Calculated properties

When SnTiSe$_{4}$ in No. 12 is calculated with rVV10, the density of states within about 0.4 eV of the Fermi level is 0.432 states/eV per atom. When a neutral vacancy on the La sublattice (V$_{La}$) in NiLaSiN in No. 129 (32-atom cell, from the pure elements) is calculated with rMS-RPBEl (remark: doubtful: it includes the strain energy of another functional's geometry), the formation energy is 4.56 eV. When Sc replacing Ca (Sc$_{Ca}$) in AlCa$_{3}$Na$_{3}$Sb$_{4}$ in No. 186 (1 in 12) is calculated with HSE06 (remark: doubtful), the calculated widest gap near the Fermi level is 0.451 eV, the net spin moment of the cell is 1 μB and the largest spin moment on one atom is 0.640 μB. When a neutral P antisite on the Sb site (P$_{Sb}$) in AlInPSb in No. 11 (32-atom cell, from the pure elements) is calculated with HSE06 (remark: doubtful: it includes the strain energy of another functional's geometry), the formation energy is -0.25 eV.